Relaxed structures from a DFT study of Se on As's site in AlAs (F-43m)

They can include metastable forms and reference structures, such as a clean host or a free molecule. Learned potentials proposed many of the starting structures, and made any amorphous part.

A periodic cell (Al128As127Se, charge +1), relaxed in HSE06:
256
Lattice="-11.3653 11.3653 11.3653 11.3653 -11.3653 11.3653 11.3653 11.3653 -11.3653" pbc="T T T"
Al 11.31 8.469 -8.469
As 12.799 7.103 -7.103
As 9.944 9.959 -7.103
As 7.101 12.788 -7.102
Al 5.68 5.681 -5.681
Al 11.358 5.678 -5.679
Al 8.519 8.517 -5.678
As 7.103 4.262 -4.262
As 12.787 4.264 -4.264
As 4.262 7.104 -4.263
As 9.945 7.104 -4.261
As 7.105 9.946 -4.264
As 4.261 12.786 -4.262
Al 5.683 2.842 -2.842
Al 11.364 2.842 -2.842
Al 17.045 2.843 -2.843
Al 8.522 5.681 -2.839
Al 14.205 5.682 -2.838
Al 5.683 8.523 -2.842
Al 11.362 8.521 -2.833
Al 2.842 11.363 -2.842
Al 8.523 11.364 -2.838
Al 5.684 14.205 -2.843
Al 2.848 17.044 -2.846
As 1.434 1.421 -1.421
As 7.105 1.422 -1.423
As 12.785 1.422 -1.422
As 18.467 1.42 -1.42
As 4.263 4.264 -1.423
As 9.945 4.262 -1.421
As 15.627 4.262 -1.42
As 1.421 7.106 -1.422
As 7.103 7.104 -1.421
As 12.786 7.102 -1.418
As 4.263 9.944 -1.422
As 9.943 9.945 -1.418
As 1.42 12.783 -1.422
As 7.102 12.786 -1.42
As 4.261 15.626 -1.42
Al 5.701 -0.001 0.001
Al 11.367 0.001 -0.001
Al 17.039 0.003 -0.003
Al 8.527 2.842 0.001
Al 14.204 2.842 -0.001
Al 2.84 2.86 0.001
Al 5.683 5.686 0.001
Al 11.364 5.682 0.002
Al 2.841 8.526 -0.001
Al 8.523 8.523 0.002
Al -0.001 11.363 -0.001
Al 5.683 11.363 -0.001
Al 2.843 14.198 -0.003
Al 0.001 17.029 0.001
Se 1.42 -1.421 1.421
As 7.113 -1.421 1.42
As 12.785 -1.421 1.42
As 18.458 -1.421 1.421
As -1.421 1.421 1.434
As 4.262 1.421 1.407
As 9.947 1.422 1.42
As 15.624 1.422 1.421
As 1.42 4.272 1.42
As 7.101 4.26 1.419
As 12.786 4.262 1.421
As -1.422 7.106 1.421
As 4.263 7.106 1.42
As 9.943 7.102 1.421
As 1.42 9.945 1.421
As 7.103 9.945 1.421
As -1.422 12.783 1.42
As 4.263 12.783 1.421
As 1.42 15.618 1.421
Al 5.701 -2.84 2.84
Al 11.367 -2.842 2.842
Al 17.039 -2.844 2.844
Al 8.532 0.003 2.844
Al 14.204 0.001 2.842
Al 19.87 -0.001 2.84
Al 5.686 2.846 2.848
Al 11.367 2.842 2.842
Al 17.044 2.842 2.84
Al 0.001 2.86 2.84
Al 2.844 5.691 2.844
Al 8.523 5.682 2.842
Al 14.207 5.682 2.839
Al -0.001 8.526 2.842
Al 5.683 8.526 2.842
Al 11.364 8.523 2.839
Al -2.843 11.363 2.842
Al 2.841 11.363 2.842
Al 8.523 11.366 2.839
Al -0.003 14.198 2.844
Al 5.683 14.203 2.84
Al -2.846 17.044 2.848
Al 2.839 17.029 2.84
Al 2.896 0.055 2.896
As 7.105 -4.264 4.263
As 12.785 -4.263 4.263
As 18.467 -4.261 4.261
As 4.262 -1.435 4.262
As 9.947 -1.421 4.263
As 15.624 -1.42 4.263
As 1.406 1.421 4.262
As 7.104 1.42 4.261
As 12.786 1.422 4.263
As -1.423 4.264 4.264
As 4.261 4.263 4.261
As 9.944 4.262 4.262
As 15.627 4.263 4.262
As -4.263 7.104 4.262
As 1.42 7.106 4.263
As 7.102 7.103 4.262
As 12.785 7.102 4.259
As -1.423 9.944 4.263
As 4.263 9.945 4.263
As 9.943 9.944 4.259
As -4.262 12.786 4.261
As 1.421 12.783 4.263
As 7.103 12.786 4.262
As -1.42 15.626 4.261
As 4.263 15.625 4.264
Al 5.683 -5.683 5.683
Al 11.364 -5.683 5.683
Al 2.839 -2.84 5.702
Al 8.527 -2.84 5.683
Al 14.204 -2.842 5.683
Al 0.001 -0.001 5.702
Al 5.686 0.007 5.687
Al 11.367 0.001 5.683
Al 17.044 -0.001 5.683
Al -2.842 2.842 5.683
Al 2.848 2.846 5.687
Al 8.526 2.843 5.684
Al 14.207 2.842 5.683
Al -5.681 5.681 5.68
Al 0.001 5.686 5.683
Al 5.684 5.685 5.684
Al 11.366 5.682 5.679
Al -2.842 8.523 5.683
Al 2.842 8.526 5.683
Al 8.523 8.525 5.679
Al -0.001 11.363 5.683
Al 5.683 11.366 5.683
Al -2.843 14.205 5.684
Al 2.84 14.203 5.683
As 7.103 -7.103 7.103
As 12.787 -7.105 7.105
As 4.263 -4.264 7.105
As 9.944 -4.262 7.104
As 1.42 -1.421 7.113
As 7.101 -1.422 7.101
As 12.785 -1.421 7.103
As -1.423 1.422 7.106
As 4.261 1.42 7.104
As 9.944 1.42 7.103
As -4.262 4.262 7.103
As 1.419 4.26 7.101
As 7.103 4.262 7.103
As 12.784 4.264 7.105
As -1.421 7.104 7.104
As 4.261 7.103 7.103
As 9.943 7.102 7.101
As -4.265 9.946 7.105
As 1.42 9.945 7.103
As 7.105 9.943 7.105
As -7.102 12.788 7.101
As -1.421 12.786 7.103
As 4.262 12.786 7.104
Al 11.358 -8.52 8.52
Al 8.522 -5.681 8.522
Al 14.205 -5.679 8.523
Al 5.683 -2.84 8.527
Al 11.364 -2.839 8.523
Al 2.843 0.003 8.533
Al 8.523 0.001 8.523
Al 0.001 2.842 8.527
Al 5.684 2.843 8.526
Al 11.366 2.838 8.523
Al -2.84 5.681 8.522
Al 2.842 5.682 8.523
Al 8.523 5.682 8.523
Al -5.679 8.517 8.52
Al 0.002 8.523 8.523
Al 5.679 8.525 8.523
Al 11.366 8.525 8.505
Al -2.838 11.364 8.523
Al 2.839 11.366 8.523
Al 8.519 11.372 8.52
As 9.945 -7.102 9.945
As 7.103 -4.262 9.945
As 4.263 -1.421 9.947
As 9.943 -1.42 9.943
As 1.42 1.422 9.947
As 7.102 1.42 9.944
As -1.421 4.262 9.945
As 4.261 4.262 9.944
As 9.942 4.26 9.943
As -4.261 7.104 9.945
As 1.42 7.102 9.943
As 7.101 7.102 9.943
As 12.772 7.103 9.944
As -1.418 9.945 9.943
As 4.259 9.944 9.943
As 9.944 9.931 9.944
As -7.103 9.959 9.944
Al 11.31 -11.311 11.31
Al -8.47 8.469 11.31
Al 8.519 -8.52 11.358
Al 5.683 -5.683 11.364
Al 11.362 -5.674 11.362
Al 2.841 -2.842 11.367
Al 8.523 -2.839 11.364
Al -0.001 0.001 11.367
Al 5.683 0.001 11.367
Al -2.842 2.842 11.364
Al 2.842 2.842 11.367
Al 8.523 2.838 11.366
Al -5.679 5.678 11.358
Al 0.001 5.682 11.364
Al 5.679 5.682 11.366
Al -2.833 8.521 11.363
Al 2.839 8.523 11.365
Al 8.504 8.525 11.367
As 7.105 -7.105 12.787
As 4.263 -4.264 12.786
As 1.42 -1.421 12.786
As 7.103 -1.421 12.786
As -1.423 1.422 12.786
As 4.263 1.422 12.786
As -4.265 4.264 12.787
As 1.42 4.262 12.786
As 7.105 4.264 12.784
As -7.103 7.103 12.8
As -1.419 7.102 12.786
As 4.259 7.102 12.785
As 9.944 7.103 12.772
Al 8.523 -5.679 14.205
Al 5.683 -2.842 14.204
Al 2.841 0.001 14.204
Al -0.001 2.842 14.204
Al 5.683 2.842 14.207
Al -2.839 5.682 14.205
Al 2.839 5.682 14.207
As 4.263 -1.42 15.625
As 1.421 1.422 15.625
As -1.421 4.262 15.627
As 4.262 4.262 15.627
Al 2.844 -2.844 17.039
Al -0.003 0.003 17.039
Al 5.683 -0.001 17.044
Al -2.843 2.843 17.046
Al 2.84 2.842 17.045
As 4.261 -4.261 18.467
As 1.42 -1.421 18.459
As -1.42 1.42 18.467
Al 2.84 -0.001 19.87

A periodic cell (Al128As127Se, charge +1), relaxed in DD-r2SCAN (12.1% exact exchange):
256
Lattice="-11.3351 11.3351 11.3351 11.3351 -11.3351 11.3351 11.3351 11.3351 -11.3351" pbc="T T T"
Al 11.279 8.446 -8.445
As 12.765 7.084 -7.084
As 9.917 9.931 -7.084
As 7.082 12.753 -7.083
Al 5.665 5.666 -5.666
Al 11.328 5.663 -5.663
Al 8.496 8.495 -5.663
As 7.084 4.251 -4.25
As 12.753 4.253 -4.252
As 4.25 7.085 -4.251
As 7.086 9.92 -4.252
As 9.918 7.085 -4.249
As 4.25 12.752 -4.25
Al 5.668 2.835 -2.834
Al 11.333 2.834 -2.834
Al 17 2.836 -2.835
Al 2.832 5.671 -2.834
Al 8.499 5.666 -2.831
Al 14.167 5.667 -2.83
Al 5.667 8.5 -2.834
Al 11.332 8.499 -2.825
Al 2.834 11.333 -2.834
Al 8.5 11.334 -2.83
Al 5.669 14.167 -2.835
Al 2.84 16.998 -2.838
As 1.429 1.417 -1.417
As 7.086 1.419 -1.418
As 12.751 1.419 -1.418
As 18.418 1.416 -1.416
As 4.251 4.253 -1.418
As 9.918 4.251 -1.417
As 15.586 4.25 -1.416
As 1.417 7.087 -1.418
As 7.084 7.085 -1.417
As 12.752 7.084 -1.414
As 4.252 9.918 -1.418
As 9.917 9.919 -1.414
As 1.416 12.75 -1.418
As 7.083 12.752 -1.416
As 4.249 15.585 -1.416
Al 5.686 -0.001 0.002
Al 11.337 0.001 0
Al 16.993 0.003 -0.002
Al 8.504 2.834 0.002
Al 14.166 2.835 0
Al 2.832 2.853 0.002
Al 5.667 5.671 0.002
Al 11.334 5.667 0.002
Al 2.834 8.504 0
Al 8.5 8.501 0.002
Al -0.001 11.333 0
Al 5.668 11.333 0
Al 2.836 14.16 -0.002
Al 0.001 16.984 0.002
Se 1.416 -1.417 1.417
As 7.093 -1.417 1.417
As 12.751 -1.417 1.417
As 18.41 -1.417 1.417
As -1.418 1.417 1.43
As 4.25 1.417 1.404
As 9.92 1.418 1.417
As 15.583 1.418 1.417
As 7.082 4.249 1.416
As 1.416 4.26 1.417
As 12.751 4.251 1.417
As -1.418 7.087 1.418
As 4.251 7.087 1.417
As 9.916 7.083 1.417
As 1.416 9.918 1.417
As 7.084 9.918 1.417
As -1.419 12.75 1.417
As 4.251 12.75 1.417
As 1.416 15.577 1.417
Al 5.686 -2.832 2.833
Al 11.337 -2.834 2.834
Al 16.993 -2.836 2.836
Al 8.51 0.003 2.836
Al 14.166 0.001 2.834
Al 19.817 -0.001 2.833
Al 5.672 2.839 2.841
Al 11.336 2.835 2.835
Al 16.999 2.834 2.833
Al 0.001 2.853 2.833
Al -2.835 5.671 2.833
Al 2.836 5.676 2.837
Al 8.5 5.667 2.835
Al 14.169 5.667 2.832
Al -0.001 8.504 2.835
Al 5.668 8.503 2.835
Al 11.334 8.501 2.832
Al -2.835 11.333 2.835
Al 2.834 11.333 2.835
Al 8.5 11.336 2.832
Al -0.003 14.16 2.836
Al 5.667 14.166 2.833
Al -2.839 16.998 2.841
Al 2.832 16.984 2.833
Al 2.889 0.056 2.89
As 7.085 1.416 4.25
As 12.751 7.084 4.248
As 9.917 9.918 4.248
As 7.086 -4.252 4.252
As 12.751 -4.252 4.252
As 18.418 -4.25 4.25
As 4.25 -1.43 4.251
As 9.92 -1.417 4.252
As 15.583 -1.416 4.252
As 1.403 1.417 4.251
As 12.752 1.418 4.252
As -1.419 4.253 4.252
As 4.249 4.252 4.25
As 9.917 4.25 4.251
As 15.585 4.251 4.251
As -4.252 7.085 4.251
As 1.416 7.087 4.252
As 7.083 7.084 4.251
As -1.419 9.918 4.252
As 4.251 9.919 4.252
As 1.417 12.75 4.252
As -4.251 12.752 4.251
As 7.084 12.752 4.251
As -1.417 15.585 4.25
As 4.252 15.584 4.252
Al 5.668 -5.668 5.668
Al 11.333 -5.668 5.668
Al 2.832 -2.832 5.687
Al 8.504 -2.832 5.668
Al 14.166 -2.834 5.669
Al 0.001 -0.001 5.687
Al 5.672 0.007 5.672
Al 11.336 0.001 5.669
Al 16.999 -0.001 5.668
Al -2.835 2.834 5.668
Al 2.84 2.838 5.672
Al 8.503 2.836 5.669
Al 14.169 2.834 5.668
Al -5.666 5.666 5.666
Al 0.001 5.671 5.668
Al 5.669 5.67 5.669
Al 11.336 5.667 5.665
Al -2.835 8.5 5.668
Al 2.834 8.503 5.669
Al 8.5 8.503 5.665
Al -0.001 11.333 5.669
Al 5.667 11.336 5.668
Al -2.836 14.167 5.669
Al 2.832 14.166 5.668
As 7.084 -7.084 7.085
As 12.753 -7.086 7.087
As 4.252 -4.252 7.087
As 9.918 -4.251 7.085
As 1.416 -1.417 7.094
As 7.082 -1.418 7.083
As 12.751 -1.417 7.085
As -1.419 1.418 7.087
As 4.249 1.416 7.086
As 9.917 1.417 7.084
As 1.415 4.249 7.083
As -4.251 4.251 7.085
As 7.084 4.251 7.085
As 12.75 4.253 7.087
As -1.418 7.085 7.085
As 4.25 7.084 7.084
As 9.916 7.083 7.083
As -4.253 9.92 7.087
As 1.416 9.918 7.085
As 7.086 9.917 7.087
As -7.084 12.754 7.083
As -1.417 12.753 7.084
As 4.25 12.752 7.085
Al 11.328 -8.496 8.497
Al 8.499 -5.665 8.5
Al 5.668 -2.832 8.505
Al 11.334 -2.832 8.501
Al 2.836 0.003 8.51
Al 8.5 0.001 8.501
Al 0.001 2.834 8.505
Al 5.669 2.835 8.504
Al 11.336 2.831 8.501
Al -2.832 5.666 8.5
Al 2.834 5.667 8.501
Al 8.5 5.667 8.501
Al -5.663 8.495 8.497
Al 0.001 8.501 8.501
Al 5.664 8.503 8.501
Al 11.336 8.503 8.483
Al -2.831 11.334 8.501
Al 2.831 11.336 8.501
Al 8.496 11.342 8.497
As 9.918 -7.083 9.919
As 7.084 -4.251 9.919
As 4.251 -1.417 9.921
As 9.916 -1.417 9.917
As 1.416 1.418 9.921
As 7.083 1.417 9.918
As 9.916 4.249 9.917
As -1.418 4.251 9.919
As 4.25 4.25 9.918
As -4.25 7.085 9.919
As 1.417 7.083 9.917
As 7.082 7.083 9.917
As 12.738 7.084 9.918
As -7.085 9.932 9.918
As -1.415 9.919 9.917
As 4.248 9.918 9.917
As 9.917 9.905 9.918
Al 11.279 -11.279 11.28
Al 8.496 -8.497 11.329
Al 5.667 -5.668 11.334
Al 11.332 -5.659 11.333
Al 2.834 -2.834 11.338
Al 8.5 -2.832 11.335
Al -0.001 0.001 11.337
Al 5.668 0.001 11.337
Al -2.835 2.834 11.334
Al 2.834 2.835 11.337
Al 8.5 2.831 11.336
Al -5.663 5.663 11.329
Al 0.001 5.667 11.335
Al 5.664 5.667 11.336
Al -8.446 8.446 11.28
Al -2.826 8.499 11.333
Al 2.831 8.501 11.335
Al 8.482 8.503 11.337
As 9.917 7.084 12.739
As 7.086 -7.086 12.754
As 4.252 -4.252 12.752
As 1.416 -1.417 12.752
As 7.084 -1.417 12.752
As -1.419 1.418 12.752
As 4.252 1.418 12.752
As -4.253 4.253 12.754
As 1.416 4.251 12.752
As 7.086 4.253 12.751
As -7.085 7.084 12.765
As -1.415 7.083 12.752
As 4.248 7.083 12.752
Al 5.668 -2.834 14.167
Al 2.834 0.001 14.167
Al -0.001 2.835 14.167
Al 5.667 2.834 14.17
Al -2.831 5.667 14.168
Al 2.831 5.667 14.17
As 4.251 -1.416 15.584
As 1.417 1.418 15.584
As -1.417 4.25 15.586
As 4.25 4.251 15.586
Al 2.836 -2.836 16.994
Al -0.003 0.003 16.994
Al 5.667 -0.001 17
Al -2.836 2.836 17.001
Al 2.832 2.834 17
As 4.249 -4.25 18.419
As 1.416 -1.417 18.41
As -1.417 1.416 18.419
Al 2.832 -0.001 19.818

A periodic cell (Al128As127Se, charge +1), relaxed in r2SCAN:
256
Lattice="-11.3575 11.3575 11.3575 11.3575 -11.3575 11.3575 11.3575 11.3575 -11.3575" pbc="T T T"
Al 11.301 8.462 -8.462
As 12.79 7.098 -7.098
As 9.937 9.951 -7.098
As 7.096 12.779 -7.097
Al 5.676 5.677 -5.677
Al 11.35 5.674 -5.674
Al 8.513 8.511 -5.674
As 7.098 4.259 -4.259
As 12.778 4.261 -4.261
As 4.259 7.099 -4.259
As 9.938 7.099 -4.257
As 7.1 9.939 -4.261
As 4.258 12.778 -4.258
Al 5.679 2.84 -2.84
Al 11.356 2.84 -2.84
Al 17.033 2.841 -2.841
Al 2.837 5.682 -2.84
Al 8.516 5.677 -2.837
Al 14.195 5.678 -2.836
Al 5.679 8.517 -2.84
Al 11.354 8.516 -2.83
Al 2.839 11.356 -2.84
Al 8.517 11.356 -2.836
Al 5.68 14.195 -2.841
Al 2.846 17.032 -2.844
As 1.432 1.42 -1.42
As 7.1 1.421 -1.421
As 12.776 1.421 -1.421
As 18.454 1.419 -1.419
As 4.26 4.261 -1.421
As 9.937 4.26 -1.42
As 15.616 4.259 -1.419
As 1.419 7.101 -1.42
As 7.098 7.099 -1.42
As 12.777 7.098 -1.417
As 4.26 9.938 -1.421
As 9.936 9.938 -1.417
As 1.419 12.775 -1.42
As 7.097 12.778 -1.419
As 4.258 15.615 -1.419
Al 5.697 -0.001 0.002
Al 11.359 0.001 0
Al 17.027 0.003 -0.002
Al 8.521 2.84 0.002
Al 14.194 2.84 0
Al 2.837 2.858 0.002
Al 5.679 5.682 0.002
Al 11.356 5.678 0.002
Al 2.839 8.52 0
Al 8.517 8.518 0.002
Al -0.001 11.356 0
Al 5.679 11.356 0
Al 2.841 14.188 -0.002
Al 0.001 17.018 0.002
Se 1.419 -1.42 1.42
As 7.107 -1.42 1.42
As 12.777 -1.42 1.42
As 18.446 -1.42 1.42
As -1.421 1.42 1.433
As 4.259 1.42 1.407
As 9.94 1.421 1.42
As 15.613 1.421 1.42
As 1.419 4.269 1.42
As 7.096 4.257 1.419
As 12.777 4.259 1.42
As -1.421 7.101 1.42
As 4.259 7.101 1.42
As 9.936 7.097 1.42
As 1.419 9.938 1.42
As 7.098 9.938 1.42
As -1.421 12.775 1.42
As 4.259 12.775 1.42
As 1.419 15.607 1.42
Al 5.697 -2.838 2.838
Al 11.359 -2.84 2.84
Al 17.027 -2.842 2.842
Al 8.526 0.003 2.842
Al 14.194 0.001 2.84
Al 19.856 -0.001 2.838
Al 5.683 2.844 2.847
Al 11.359 2.84 2.84
Al 17.033 2.84 2.838
Al 0.001 2.858 2.838
Al -2.84 5.682 2.838
Al 2.841 5.688 2.842
Al 8.517 5.678 2.841
Al 14.197 5.678 2.838
Al -0.001 8.52 2.84
Al 5.679 8.52 2.84
Al 11.356 8.518 2.838
Al -2.841 11.356 2.84
Al 2.839 11.356 2.84
Al 8.517 11.358 2.838
Al -0.003 14.188 2.842
Al 5.679 14.194 2.838
Al -2.845 17.032 2.847
Al 2.837 17.018 2.838
Al 2.895 0.056 2.896
As 7.1 -4.26 4.261
As 12.776 -4.261 4.261
As 18.454 -4.258 4.259
As 4.259 -1.433 4.26
As 9.94 -1.42 4.26
As 15.613 -1.419 4.26
As 1.406 1.42 4.26
As 7.099 1.419 4.258
As 12.777 1.421 4.261
As -1.422 4.261 4.261
As 4.258 4.26 4.259
As 9.937 4.259 4.259
As 15.616 4.26 4.26
As -4.26 7.099 4.26
As 1.419 7.101 4.26
As 7.097 7.098 4.259
As 12.776 7.098 4.257
As -1.422 9.938 4.261
As 4.26 9.938 4.261
As 9.936 9.938 4.257
As -4.259 12.778 4.259
As 1.419 12.775 4.26
As 7.098 12.777 4.26
As -1.42 15.615 4.259
As 4.26 15.615 4.261
Al 5.679 -5.679 5.679
Al 11.356 -5.679 5.679
Al 2.837 -2.838 5.698
Al 8.521 -2.838 5.679
Al 14.194 -2.84 5.68
Al 0.001 -0.001 5.698
Al 5.683 0.007 5.684
Al 11.359 0.001 5.68
Al 17.033 -0.001 5.679
Al -2.84 2.84 5.68
Al 2.846 2.844 5.684
Al 8.52 2.841 5.681
Al 14.197 2.84 5.679
Al -5.678 5.677 5.677
Al 0.001 5.682 5.68
Al 5.68 5.681 5.681
Al 11.358 5.678 5.676
Al -2.84 8.517 5.679
Al 2.839 8.52 5.68
Al 8.517 8.52 5.676
Al -0.001 11.356 5.68
Al 5.679 11.359 5.679
Al -2.842 14.195 5.681
Al 2.837 14.194 5.679
As 7.098 -7.098 7.099
As 12.778 -7.1 7.101
As 4.26 -4.26 7.101
As 9.937 -4.259 7.099
As 1.419 -1.42 7.108
As 7.096 -1.421 7.097
As 12.777 -1.42 7.099
As -1.422 1.421 7.101
As 4.258 1.419 7.1
As 9.937 1.42 7.098
As -4.26 4.259 7.099
As 1.418 4.257 7.097
As 7.098 4.259 7.099
As 12.775 4.261 7.101
As -1.421 7.099 7.099
As 4.258 7.098 7.098
As 9.936 7.097 7.097
As -4.262 9.939 7.101
As 1.419 9.938 7.099
As 7.1 9.937 7.101
As -7.098 12.779 7.097
As -1.42 12.778 7.098
As 4.259 12.777 7.099
Al 11.35 -8.513 8.514
Al 8.516 -5.676 8.517
Al 5.679 -2.838 8.522
Al 11.356 -2.837 8.517
Al 2.841 0.003 8.527
Al 8.517 0.001 8.518
Al 0.001 2.84 8.522
Al 5.68 2.841 8.521
Al 11.358 2.836 8.518
Al -2.838 5.677 8.517
Al 2.84 5.678 8.518
Al 8.517 5.678 8.518
Al -5.675 8.511 8.514
Al 0.001 8.518 8.517
Al 5.675 8.52 8.518
Al 11.358 8.52 8.5
Al -2.837 11.356 8.518
Al 2.837 11.358 8.517
Al 8.513 11.365 8.514
As 9.938 -7.097 9.939
As 7.098 -4.259 9.938
As 4.26 -1.42 9.941
As 9.936 -1.419 9.937
As 1.419 1.421 9.941
As 7.097 1.42 9.938
As -1.421 4.259 9.938
As 4.258 4.259 9.938
As 9.936 4.257 9.937
As -4.258 7.099 9.939
As 1.419 7.097 9.936
As 7.096 7.097 9.937
As 12.763 7.098 9.938
As -1.418 9.938 9.937
As 4.256 9.938 9.937
As 9.937 9.925 9.938
As -7.099 9.951 9.938
Al 11.301 -11.301 11.302
Al -8.463 8.462 11.302
Al 8.513 -8.513 11.351
Al 5.679 -5.679 11.357
Al 11.354 -5.67 11.355
Al 2.839 -2.84 11.36
Al 8.517 -2.837 11.357
Al -0.001 0.001 11.36
Al 5.679 0.001 11.36
Al -2.84 2.84 11.357
Al 2.84 2.84 11.36
Al 8.517 2.836 11.359
Al -5.675 5.674 11.351
Al 0.001 5.678 11.357
Al 5.675 5.678 11.359
Al -2.831 8.516 11.355
Al 2.837 8.518 11.357
Al 8.499 8.52 11.359
As 7.1 -7.1 12.779
As 4.26 -4.26 12.777
As 1.419 -1.42 12.777
As 7.098 -1.42 12.777
As -1.422 1.421 12.777
As 4.26 1.421 12.778
As -4.262 4.261 12.779
As 1.419 4.259 12.777
As 7.1 4.261 12.776
As -7.099 7.098 12.791
As -1.418 7.097 12.778
As 4.256 7.097 12.777
As 9.937 7.098 12.764
Al 5.679 -2.84 14.195
Al 2.839 0.001 14.195
Al -0.001 2.84 14.195
Al 5.679 2.84 14.198
Al -2.837 5.678 14.196
Al 2.837 5.678 14.198
As 4.259 -1.419 15.614
As 1.419 1.421 15.614
As -1.42 4.259 15.617
As 4.259 4.26 15.617
Al 2.841 -2.842 17.028
Al -0.003 0.003 17.028
Al 5.679 -0.001 17.033
Al -2.842 2.841 17.034
Al 2.837 2.84 17.033
As 1.419 -1.42 18.447
As 4.258 -4.258 18.455
As -1.42 1.419 18.455
Al 2.837 -0.001 19.857
